Simulation summary

Within DFT-HSE06, a (001) slab of SrGeO3 (strontium metagermanate) [P-1] (top layer 2 Sr, then a half-occupied layer of O and O, from the bulk band edges) is found to have an electron affinity χ of 0.4 eV.

Within r²SCAN+rVV10, SrCaCuZn [R3m] is found to have an E_form of -0.1 eV/atom.

Within r²SCAN+rVV10 with HSE06 band edges, antisite indium on the zinc sublattice in ZnIn2Se2S2 [P1] (growth conditions giving the lowest defect formation energy) is found to have a charge-state +1 formation energy (EF at the VB maximum) of -1.38 eV, a charge-state 0 formation energy (EF at the VB maximum) of 0.77 eV and a charge-state -1 formation energy (EF at the VB maximum) of 3.47 eV.

the C16 Zr2Rh(110) surface (top layer a half-occupied layer of Zr, then Zr) was studied in DFT-r2SCAN, where its outward relaxation of surface Zr atoms relative to the slab center equals -0.32 angstrom.